At the r2SCAN+rVV10 level, the etch step (*Si)2(*SiH)Si(NH2) + H2O(g) → (*Si)2(*SiH)Si(OH) + NH3(g) (H2O replacing NH2) on Si(100)-(2×1), with one NH2 and one H on each dimer, and every NH2 on the same side of the row (1.18 nm² cell) shows a ZPE(TS) − ZPE(adsorbed reactant) of 0.05 eV, a vibrational zero-point correction to the saddle-point energy relative to the infinitely separated reactants of 0.14 eV, a zero-point energy term in the adsorption energy of the pre-reaction complex of 0.09 eV and a zero-point energy correction to the reaction energy from separated reactants to separated products of 0.03 eV.